First-principles data

Crystal; Symmetry; System; Functional; Density of states within about 0.2 eV of the Fermi level [states/eV per atom]
D023 hafnium trialuminide (100) surface; -; 5.9 Å thin film; PBE; 0.608
Ti3Nb2N5 (110) surface; I4/mmm; 8.6 Å thin film; PBE; 0.403